Compound, Space group, Case, Theory, Remark, Result, experiment
FrCsPb2F6, "Fm-3m, no. 225", "biaxial ε_∥ = -2.4%, (111) plane", HSE06, -, min. optical phonon freq. at Γ (imag. as negative) -75.65 cm-1, -
PdP2O6, "Pmna, no. 53", +1.5% strain applied along the [100] axis, HSE06, -, min. optical phonon freq. at Γ (imag. as negative) 45.01 cm-1, -
gallium mononitride, "P42/mnm, no. 136", -, r2SCAN, -, min. optical phonon freq. at Γ (imag. as negative) 81.41 cm-1; average κ_L at 300 K 148.2 W/(m K); lattice thermal conductivity κ_⊥ (normal to c) at 300 K 133.6 W/(m K); κ_L along the c axis at 300 K 177.5 W/(m K); Tr(κ_L)/3 at 300 K with zero isotopic mass variance 159.8 W/(m K), "GaN (P63mc): thermal conductivity 2 W/(cm K) (approximate), thermal conductivity 2 W/(cm K) (single crystal, 1e+18 carriers per cm³, in the basal plane, 298 K, n-type, laser flash), thermal conductivity 200 W/(m K) (along c)"
HfTi4Mn, C2/m, -2.4% biaxial strain in the (001) plane, MACE-MPA-0 (machine-learned potential), -, min. optical phonon freq. at Γ (imag. as negative) 96.96 cm-1, -
Zr3N2, "R-3m, no. 166", -1.2% strain applied along the [1-100] axis, r2SCAN, -, min. optical phonon freq. at Γ (imag. as negative) 102.7 cm-1, -
MgAgZn2, I4/mmm, -, PET-MAD-S 1.6 (machine-learned potential), -, min. optical phonon freq. at Γ (imag. as negative) 113.7 cm-1, -
MgCdO2, "R3m, no. 160", P = 2 GPa, SOGGA, -, min. optical phonon freq. at Γ (imag. as negative) 76.33 cm-1, -
K2RhO2F, P-3m1, -, PET-OMat-S (machine-learned potential), -, min. optical phonon freq. at Γ (imag. as negative) 94.54 cm-1, -
ZrTaSi, I4/mmm, +3% shear strain between [001] and [100], PET-MAD-S 1.6 (machine-learned potential), -, min. optical phonon freq. at Γ (imag. as negative) 132.9 cm-1, -
Sr2Ru4Ge2AsP, "Amm2, no. 38", "biaxial ε_∥ = +1%, (100) plane", MACE-MPA-0 (machine-learned potential), -, min. optical phonon freq. at Γ (imag. as negative) 84.77 cm-1, -
Ag2CuSn, "Pmmm, no. 47", -, PET-OMat-S (machine-learned potential), -, min. optical phonon freq. at Γ (imag. as negative) 55.46 cm-1, -
ZrCuPdAu, "Pmmm, no. 47", -, MACE-MPA-0 (machine-learned potential), doubtful: it relaxed to a cell whose proportions differ from the given one's by over 8%, min. optical phonon freq. at Γ (imag. as negative) 62.92 cm-1, -
Cu2Al3, "P-3m1, no. 164", fixed Ru2Al3 cell, PET-OMat-S (machine-learned potential), -, min. optical phonon freq. at Γ (imag. as negative) 97.89 cm-1, -
MoTiCN, R3m, at 7.5 GPa, PBEsol, -, min. optical phonon freq. at Γ (imag. as negative) 178.0 cm-1, -
ThCdNAs, "R-3m, no. 166", -1.5% strain applied along the [11-20] axis, HSE06, -, min. optical phonon freq. at Γ (imag. as negative) 64.49 cm-1, -
CdY2Ag, P4/mmm, -, PET-OMat-S (machine-learned potential), -, min. optical phonon freq. at Γ (imag. as negative) 79.41 cm-1, -